Calculated properties

La4Ca3 in No. 139
functional: DFT-r2SCAN
V/N: 39.9 A^3/atom

CuCaAs in No. 189, (10-10) surface plane, 5.8 Å film
functional: DFT (LDA)
calculated electronic band gap: 0.00 eV

InAgPdHf in No. 216, (110) surface plane, 4.7 Å film
functional: MGGAC
electron work function: 4.21 eV

BiSnIn3 in No. 12, (110) surface plane, 8.3 Å film
functional: HSE12s+SOC
density of states N(E) averaged over approximately EF ± 0.2 eV: 0.361 states/eV per atom